At the r2SCAN level, lithium hafnate (space group Cmmm) shows a theoretical density of 6.30 g cm⁻³, an energy relative to the most stable decomposition products of -20 meV atom⁻¹ and a cohesion energy of 6.01 eV atom⁻¹. Experiment gives Li2HfO3 (Cc) a density of 6.54 g/cm³ (directly measured, not X-ray density). At the r2SCAN level, Fe3Ir13 intermetallic (space group Im-3m) shows a theoretical density of 19.89 g cm⁻³, an energy relative to the most stable decomposition products of 20 meV atom⁻¹, a cohesion energy of 6.73 eV atom⁻¹ and a N(EF) of 0.80 per eV per atom. According to r2SCAN, TaNi5Zn2 (space group I4/mmm) has a theoretical density of 10.66 g cm⁻³, an energy relative to the most stable decomposition products of -7 meV atom⁻¹, a cohesion energy of 4.55 eV atom⁻¹ and a N(EF) of 0.32 per eV per atom. At the r2SCAN level, Er2Ir2In intermetallic (space group P4/mbm) shows a theoretical density of 13.36 g cm⁻³, an energy relative to the most stable decomposition products of 89 meV atom⁻¹ and a N(EF) of 0.43 per eV per atom. According to r2SCAN, ThNi2Sn2 (space group P4/nmm) has a theoretical density of 9.89 g cm⁻³, an energy relative to the most stable decomposition products of -5 meV atom⁻¹, a cohesion energy of 4.85 eV atom⁻¹ and a N(EF) of 0.45 per eV per atom. According to r2SCAN, zirconium titanium nitride (ZrTi2N3) (space group Immm) has a theoretical density of 6.08 g cm⁻³, an energy relative to the most stable decomposition products of 61 meV atom⁻¹, a cohesion energy of 6.79 eV atom⁻¹ and a N(EF) of 0.40 per eV per atom. At the r2SCAN level, erbium sulfide (Er4S3) (space group R-3m) shows a theoretical density of 8.21 g cm⁻³, an energy relative to the most stable decomposition products of 19 meV atom⁻¹ and a N(EF) of 0.35 per eV per atom. According to r²SCAN+rVV10, lanthanum zirconium nitride (LaZrN2) (space group R-3m) has a theoretical density of 7.38 g cm⁻³, an energy relative to the most stable decomposition products of -26 meV atom⁻¹, a cohesion energy of 6.79 eV atom⁻¹ and a N(EF) of 0.27 per eV per atom. According to r2SCAN, magnesium zinc tin oxide (MgZnSnO4) (space group P4322) has a theoretical density of 5.64 g cm⁻³, an energy relative to the most stable decomposition products of -16 meV atom⁻¹ and a cohesion energy of 4.68 eV atom⁻¹. At the r²SCAN+rVV10 level, Cs3GeTe3 (space group C2/c) shows a theoretical density of 4.65 g cm⁻³, an energy relative to the most stable decomposition products of -66 meV atom⁻¹ and a cohesion energy of 3.00 eV atom⁻¹. According to r2SCAN, double perovskite strontium nickel tungstate (space group I4/m) has a theoretical density of 6.99 g cm⁻³ and an energy relative to the most stable decomposition products of -35 meV atom⁻¹. As measured, Sr2NiWO6 (tetragonal double perovskite, I4/m) has a density of 6.97 g/cm³ (powder, nanostructure, 292 K, X-ray density, nanocrystalline, 49 nm crystallites, XRD Rietveld refinement). At the r2SCAN level, TiTa2C3 (space group Immm) shows a theoretical density of 11.42 g cm⁻³, an energy relative to the most stable decomposition products of -3 meV atom⁻¹, a cohesion energy of 8.06 eV atom⁻¹ and a N(EF) of 0.29 per eV per atom. At the r2SCAN level, ScRh3As (space group I4mm) shows a theoretical density of 8.65 g cm⁻³, an energy relative to the most stable decomposition products of 175 meV atom⁻¹, a cohesion energy of 5.28 eV atom⁻¹ and a N(EF) of 0.47 per eV per atom. According to r²SCAN+rVV10, Si2BAs (space group I-42d) has a theoretical density of 3.65 g cm⁻³, an energy relative to the most stable decomposition products of 8 meV atom⁻¹ and a cohesion energy of 4.85 eV atom⁻¹. According to rev-vdW-DF2, niobium molybdenum sulfide (NbMoS4) (space group P-6m2) has a theoretical density of 4.72 g cm⁻³, an energy relative to the most stable decomposition products of 19 meV atom⁻¹ and a N(EF) of 0.45 per eV per atom. At the r2SCAN level, sodium silver oxide (Na5AgO4) (space group C2/m) shows a theoretical density of 3.26 g cm⁻³, an energy relative to the most stable decomposition products of -5 meV atom⁻¹ and a cohesion energy of 3.15 eV atom⁻¹. According to r2SCAN, barium titanium niobium oxide (Ba24TiNb15O64) (space group R3m) has a theoretical density of 5.29 g cm⁻³, an energy relative to the most stable decomposition products of 41 meV atom⁻¹, a cohesion energy of 6.33 eV atom⁻¹ and a N(EF) of 0.11 per eV per atom. According to r2SCAN, calcium titanium ruthenium oxide (Ca7TiRu16O48) (space group P31m) has a theoretical density of 5.06 g cm⁻³, an energy relative to the most stable decomposition products of 40 meV atom⁻¹ and a cohesion energy of 5.21 eV atom⁻¹. At the r2SCAN level, BaGa(BO3)F2 (space group P63/m) shows a theoretical density of 5.07 g cm⁻³, an energy relative to the most stable decomposition products of -21 meV atom⁻¹ and a cohesion energy of 5.69 eV atom⁻¹. At the r²SCANh level, Ca16AlSn14TaO48 (space group P-1) (no spin) shows a theoretical density of 5.62 g cm⁻³. At the r2SCAN level, GdPdAl intermetallic (space group Pnma) shows a theoretical density of 7.98 g cm⁻³, an energy relative to the most stable decomposition products of -47 meV atom⁻¹, a cohesion energy of 4.77 eV atom⁻¹ and a N(EF) of 0.46 per eV per atom. According to r2SCAN, Li3Mn4Fe2O12 (space group P-1) has a theoretical density of 4.31 g cm⁻³, an energy relative to the most stable decomposition products of 21 meV atom⁻¹ and a cohesion energy of 4.95 eV atom⁻¹. According to r²SCAN+rVV10, strontium yttrium copper telluride (SrYCuTe3) (space group Pnma) has a theoretical density of 5.86 g cm⁻³, an energy relative to the most stable decomposition products of -19 meV atom⁻¹ and a cohesion energy of 4.41 eV atom⁻¹. According to r2SCAN, scandium gallium oxide (Sc3GaO6) (space group Ia-3) has a theoretical density of 4.37 g cm⁻³, an energy relative to the most stable decomposition products of 43 meV atom⁻¹ and a cohesion energy of 6.55 eV atom⁻¹.